Simulation summary

Within GGA-PBEsol, Hf3 Ni2 Ta1 [Fmm2] is found to have a wavenumber of the lowest-lying optical phonon at the Brillouin zone centre (negative if imaginary) of 92.22 cm-1, a λep of 0.433 and a mean free path of electrons at 300 K of 2.968 nm.

orthorhombic barium silicide (-0.8% biaxial strain parallel to (010)) was studied in GGA-PBEsol, where its wavenumber of the lowest-lying optical phonon at the Brillouin zone centre (negative if imaginary) equals 53.90 cm-1.

Li2CdF6 [Fm-3m] was studied in LDA, where its wavenumber of the lowest-lying optical phonon at the Brillouin zone centre (negative if imaginary) equals -224.7 cm-1.

Cu1 Ga2 Na1 O4 [P6̄m2] was studied in r²SCAN, where its wavenumber of the lowest-lying optical phonon at the Brillouin zone centre (negative if imaginary) equals -144.4 cm-1.

anticotunnite lithium sulphide was studied in r2SCAN+D3(BJ), where its wavenumber of the lowest-lying optical phonon at the Brillouin zone centre (negative if imaginary) equals 92.26 cm-1, its direction-averaged optical dielectric constant equals 4.134 and its n∞ (orientational average) equals 2.033.

Rb2NaTlI4 [P2/m] was studied in GGA-PBEsol, where its wavenumber of the lowest-lying optical phonon at the Brillouin zone centre (negative if imaginary) equals 22.43 cm-1, its direction-averaged optical dielectric constant equals 3.629 and its n∞ (orientational average) equals 1.905.

Within GGA-PBEsol, Ga4 La1 Pt3 [P4/mmm] is found to have a wavenumber of the lowest-lying optical phonon at the Brillouin zone centre (negative if imaginary) of 50.72 cm-1.

Mo1 N4 Ti3 [Pmmm] was studied in MACE-MPA-0 (machine-learned potential), where its wavenumber of the lowest-lying optical phonon at the Brillouin zone centre (negative if imaginary) equals 18.88 cm-1.

Within AM05, Ca2BiIO6 [R3] (remark: doubtful: it relaxed to a cell whose proportions differ from the given one's by over 8%) is found to have a wavenumber of the lowest-lying optical phonon at the Brillouin zone centre (negative if imaginary) of 71.41 cm-1.

Within PET-OMat-S+D3(BJ) (machine-learned potential), B1 Cl1 [P4₂/nmc] (P = 2 GPa) is found to have a wavenumber of the lowest-lying optical phonon at the Brillouin zone centre (negative if imaginary) of 70.08 cm-1.

Within r²SCAN, Au2 Ge1 Te4 Zn1 [I4̄] is found to have a wavenumber of the lowest-lying optical phonon at the Brillouin zone centre (negative if imaginary) of 18.71 cm-1.

Cu1 Ni1 Pb2 [P3̄m1] was studied in LDA, where its wavenumber of the lowest-lying optical phonon at the Brillouin zone centre (negative if imaginary) equals 91.82 cm-1.